{"compound": "zinc-blende GeSi", "space_group": "No. 216", "system": "Cd_Ge", "method": "r2SCAN with HSE06 band edges", "remark": "a charge may not be stable; unreliable, as a larger cell changes the relaxation energy greatly", "mean phonon energy ħω for electron capture at q = 0 [meV]": 36}
{"compound": "cubic InP", "space_group": "No. 216", "system": "Ba_In", "method": "r2SCAN+rVV10 with HSE06 band edges", "remark": "unreliable, as a larger cell changes the relaxation energy greatly; this method missed its lab check on levels", "average phonon energy for hole capture in charge state -1 [meV]": 17}